Simulation summary

At the AM05 level, MoHfSi in Pnma, No. 62 (remark: doubtful: it includes the strain energy of another functional's geometry) shows an E_form of -0.8 eV atom⁻¹.
At the r2SCAN meta-GGA level, Pb6S5 in C2/m, No. 12 shows an E_form of -0.5 eV atom⁻¹.
According to r2SCAN meta-GGA, Mo4W2TaTi in R-3m, No. 166 has an E_form of -0.1 eV atom⁻¹.
According to DFT (PBEsol), AlCr5 in Cmmm, No. 65 (remark: doubtful) has an E_form of 0.0 eV atom⁻¹.
According to PET-OMAD-S (machine-learned potential), CaKRbH4 in I4mm, No. 107 has an E_form of -0.3 eV atom⁻¹.
According to PET-MAD-S 1.6+D3(BJ) (machine-learned potential), a two-dimensional structure of CuC3NH4I in P-1, No. 2 (1 monolayer) has an E_form of -0.1 eV atom⁻¹.
According to DFT (PBEsol), ordered Hf0.5Zr0.5Ta2MoC3 in Pm, No. 6 has an E_form of -0.5 eV atom⁻¹.
According to HSE06 hybrid DFT, Cu2Ir5 in Immm, No. 71 (remark: doubtful: it includes the strain energy of another functional's geometry) has an E_form of 0.1 eV atom⁻¹.